HISS run on Zr2Zn3Al3 (Pmmm) finished: D(E) averaged from about 0.4 eV below to about 0.4 eV above E_F = 0.233 states/eV per atom
r2SCAN+rVV10 run on VMoMnFeAl (R3m) finished: D(E) averaged from about 0.4 eV below to about 0.4 eV above E_F = 0.546 states/eV per atom
vdW-DF3-opt2 run on La2Ir4ZnGe3 (P-4m2), neutral N(i), 30-atom cell finished: D(E) averaged from about 0.4 eV below to about 0.4 eV above E_F = 0.498 states/eV per atom
r²SCAN run on W2ReMoS6Se2, 2D slab finished: D(E) averaged from about 0.4 eV below to about 0.4 eV above E_F = 0.276 states/eV per atom, mixing enthalpy ΔH_mix with respect to WMoS3Se and WReS3Se in the same 2D structure = 3.045 meV/atom
GGA-PBEsol run on In5Ga2Sb7 (F222), Cd(In) (site 2 of 3), 10% Cd (remark: doubtful: the cells may differ in a second way, such as a distortion that only some of them made, so their differences needn't come from the stated change) finished: D(E) averaged from about 0.4 eV below to about 0.4 eV above E_F = 0.426 states/eV per atom
HISS run on Ba2CaAu (R3m), Rb(Ba) (12-fold site), 7.14% Rb finished: D(E) averaged from about 0.4 eV below to about 0.4 eV above E_F = 0.927 states/eV per atom
LDA run on D03 Cu3Al, Pd(Al), 25% Pd finished: D(E) averaged from about 0.4 eV below to about 0.4 eV above E_F = 0.314 states/eV per atom
r2SCAN+D3(BJ)-ATM run on La2SeS (P4/mmm) finished: D(E) averaged from about 0.4 eV below to about 0.4 eV above E_F = 0.518 states/eV per atom, LaS–LaSe mixing energy (Fm-3m endmembers as reference) = 19.76 meV/atom
HSE06 run on V6Ge2P (P31m), neutral Va(V) (13-fold site), 27-atom cell finished: D(E) averaged from about 0.4 eV below to about 0.4 eV above E_F = 0.586 states/eV per atom
r2SCAN+D3(BJ) run on Pt4Zn3Ga (C2/m) finished: D(E) averaged from about 0.4 eV below to about 0.4 eV above E_F = 0.204 states/eV per atom
GGA-PBEsol run on Y4ZnAl3 (P4/mmm), Hf(Y) (next to 4 Al and 4 Zn), 12.5% Hf finished: D(E) averaged from about 0.4 eV below to about 0.4 eV above E_F = 0.515 states/eV per atom
HSE06 run on Mg2Co2Ge (P4/mbm), In(Ge), 25% In (remark: doubtful: this method may have relaxed the cell to another structure than the given one) finished: D(E) averaged from about 0.4 eV below to about 0.4 eV above E_F = 0.317 states/eV per atom, DOS spin polarization near E_F = -27.77 %, net spin magnetic moment per cell = 14.19 Bohr magnetons, largest on-site spin moment = 1.924 Bohr magnetons
r2SCAN+SOC run on FeTi2Si2 (C2/m), Sb(Si) (next to 3 Fe, 1 Si and 5 Ti), 1 in 12 (remark: doubtful: the average over energy may be far from the value at the Fermi level itself, and can even change the other way) finished: D(E) averaged from about 0.4 eV below to about 0.4 eV above E_F = 0.607 states/eV per atom
GGA-PBEsol run on V3Ni (Pm-3n), Mo(V), 1 in 24 finished: D(E) averaged from about 0.4 eV below to about 0.4 eV above E_F = 1.331 states/eV per atom
SG4 run on Ni2ZnAl2 (P4/mbm) finished: D(E) averaged from about 0.4 eV below to about 0.4 eV above E_F = 0.257 states/eV per atom
r2SCAN+rVV10 run on TiRuRhIn (F-43m) finished: D(E) averaged from about 0.4 eV below to about 0.4 eV above E_F = 0.227 states/eV per atom
LDA run on VWTaC3 (P3m1) finished: D(E) averaged from about 0.4 eV below to about 0.4 eV above E_F = 0.496 states/eV per atom
HSE06 run on Ag3Cu4 (R3), neutral Vac(Ag), 28-atom cell finished: D(E) averaged from about 0.4 eV below to about 0.4 eV above E_F = 0.236 states/eV per atom
r²SCAN run on BaZn3P3 (Pm-3n), neutral P(Zn), 28-atom cell finished: D(E) averaged from about 0.4 eV below to about 0.4 eV above E_F = 0.118 states/eV per atom
r²SCAN run on La5Pb3C (P63/mcm) finished: D(E) averaged from about 0.4 eV below to about 0.4 eV above E_F = 0.727 states/eV per atom
r²SCAN run on ZrNb2VN4 (Pmm2) finished: D(E) averaged from about 0.4 eV below to about 0.4 eV above E_F = 0.391 states/eV per atom
HSE06 run on Nb3Ru (P4/mmm), Sc(Nb) (next to 8 Nb), 1 in 24 finished: D(E) averaged from about 0.4 eV below to about 0.4 eV above E_F = 0.475 states/eV per atom
LDA run on Ti4Si2CdSb5 (Cm), far pair finished: D(E) averaged from about 0.4 eV below to about 0.4 eV above E_F = 0.595 states/eV per atom
SOGGA11 run on Y2RuAgC (P4/mmm), N(C), 1 in 6 finished: D(E) averaged from about 0.4 eV below to about 0.4 eV above E_F = 0.429 states/eV per atom
LDA run on Mg2Ir2Si (C2/m) finished: D(E) averaged from about 0.4 eV below to about 0.4 eV above E_F = 0.435 states/eV per atom
GGA-PBEsol run on NaCl-type ytterbium arsenide finished: D(E) averaged from about 0.4 eV below to about 0.4 eV above E_F = 5.112 states/eV per atom
r2SCAN+SOC run on Pt2Zn3Sn2 (P63/mmc), In(Zn) (9-fold site), 1 in 18 finished: D(E) averaged from about 0.4 eV below to about 0.4 eV above E_F = 0.252 states/eV per atom
r2SCAN+rVV10 run on Sc2Pt4AlGe (Amm2), Ir(Pt) (next to 1 Al, 2 Ge, 4 Pt and 4 Sc), 1 in 12 finished: D(E) averaged from about 0.4 eV below to about 0.4 eV above E_F = 0.325 states/eV per atom
r²SCAN run on Ni4InSn6 (I-42m) finished: D(E) averaged from about 0.4 eV below to about 0.4 eV above E_F = 0.490 states/eV per atom
r²SCAN run on GaAl3N3P (Cm), Mg(Al) (site 4 of 6), 1 in 18 finished: D(E) averaged from about 0.4 eV below to about 0.4 eV above E_F = 0.042 states/eV per atom
HSE12s run on MgLaCuGa2 (I-4m2), Au(Mg), 1 in 5 finished: D(E) averaged from about 0.4 eV below to about 0.4 eV above E_F = 0.398 states/eV per atom
r2SCAN+D3(BJ) run on Ti4Zn (I4/mmm), neutral Ti vacancy (next to 8 Ti and 4 Zn), 25-atom cell finished: D(E) averaged from about 0.4 eV below to about 0.4 eV above E_F = 1.082 states/eV per atom